Calculated properties

1. monoclinic HfO2 (P21/c): PBEsol calculated VBM–CBM gap 4.1 eV; vs observed: band gap = 5.7 eV (monoclinic)
2. wurtzite InN (P63mc), (11-20) surface, 3.5 Å film: PBE VBM depth below vacuum 5.4 eV
3. NiCu4, (001) film, about 11 Å thick ({311} on the underlying cubic axes), with Al for the outermost Cu: PBE DOS within ~0.2 eV of EF 0.440 states/eV per atom
4. WGeSi (110) (I4mm, No. 107), d_slab = 7.0 Å: PBE surface formation energy 1.9 J/m²
5. HfTiSi2, (010) slab, approximately 10 Å thick, indexed in the ordered unit cell, with Zr on the outermost Hf sites: PBE magnetic moment 0.1 μB per atom
6. HfZr4Se10 (R-3m, No. 166), neutral selenium-site vacancy (VSe) (site 3 of 5), 45-atom supercell: r2SCAN DOS within ~0.4 eV of EF 0.317 states/eV per atom
7. WMo2S3Se3 (Cm, No. 8), free-standing 2D crystal, 1-layer slab: PBE+D3(BJ) (remark: doubtful) electron affinity 3.7 eV
8. In2SeS (R3m, No. 160), free-standing 2D crystal, thickness of 2 layers: PBE0@PBE (remark: doubtful) VBM depth below vacuum 6.8 eV
9. InAl2As3 (P3m1, No. 156), substitutional magnesium impurity at the aluminum site (MgAl) (site 1 of 2), -1% biaxial strain in the (0001) plane (cubic {111}), 1 in 8 substituted: PET-OMat-S+D3(BJ) (machine-learned potential) substitution energy E_sub 0.4 eV
10. HfZr2S6 (11-20) (P-3m1, No. 164), d_slab = 4.7 Å: r2SCAN surface formation energy -0.1 J/m²
11. ReNCl4 (I4): PBEsol calculated maximum gap around the Fermi energy 1.148 eV, calculated energy of the lowest unoccupied state relative to the highest occupied state 0.910 eV
12. WMoS2Se2 (Cm, No. 8), free-standing 2D crystal, 1-layer slab: PET-OMat-S+D3(BJ) (machine-learned potential) cleavage energy 0.5 J/m²
13. PbSe (lead monoselenide) (Cmcm, No. 63), free-standing 2D crystal, thickness of 3 layers: WC electron affinity 3.6 eV; vs observed: PbSe (Fm-3m): electron affinity = 4.2 eV
14. fluorite-type cobalt disilicide, neutral silicon-site vacancy (VSi), 24-atom supercell: PBEsol mean radial shift ⟨Δr⟩ of the defect's first neighbours (negative if inward) -0.015 Å, maximum host-atom displacement 0.015 Å
15. SnSiC2 (P-4m2, No. 115): LDA polycrystalline shear modulus in the Voigt-Reuss-Hill approximation 126.3 GPa, E_Hill 307.8 GPa, highest zone-center phonon frequency of the computed cell 726.6 cm-1, SiC–SnC mixing energy (F-43m endmembers as reference) 96.81 meV atom⁻¹, isotropic Poisson ratio (VRH) 0.218, longitudinal sound speed in the polycrystalline material 7.917 km/s
16. Be3Ni (100) (I4/mmm, No. 139), d_slab = 9.4 Å: PBE (remark: doubtful: it includes the strain energy of another functional's geometry) surface formation energy 2.3 J/m²